Calculated properties

When LaIr₂In₇(105) (I4/mmm) is calculated with r2SCAN, the work function is 3.9 eV.
When the (101) surface of SrInBi2 (P4/mmm) is calculated with r2SCAN+rVV10, the work function is 3.9 eV.
When the (211) surface of FeSi (Pm-3m) (no spin) is calculated with r2SCAN, the work function is 4.8 eV.
When GdPd₂Si₂(101) (I4/mmm) is calculated with r2SCAN, the work function is 3.0 eV.